formula, symmetry, theory, result
CaPt2ZnGa, P4/nmm, HSE06, bulk modulus 110 GPa
TaNb3AsP3, Cm, PBEsol, energy of formation -1.0 eV/atom